Calculated properties

| Formula | Case | Method | Remark | Result |
|---|---|---|---|---|
| missing N atom near the interface of a Si$_3$N$_4$ film on GaN(1$\bar{1}$00) | site in the amorphous Si$_3$N$_4$ film, 1.3 Å off interface 2, CN = 3 (Si) | r2SCAN meta-GGA | one site in one model; the glass itself may hold the carrier; the defect moves or rebonds away from this site; not converged with the cell's size; the same calculation in HSE06 missed its lab check | ε(+3/+1) − E$_{VBM}$, GaN 1.37 eV |
| bare GaP(110) | etch step CH2F2(g) → CH2F (on 1 P) + F (on 1 Ga) (CH2F2 breaking its C-F bond), 1.25 nm² cell | ωB97M-V//r²SCAN+rVV10 | not checked against measurements | E$_a$ from the adsorbed state 1.11 eV; transition state energy with respect to the separated reactants 0.69 eV; E$_a$,rev 1.96 eV; overall barrier (largest rise from any state to a later one) 1.11 eV |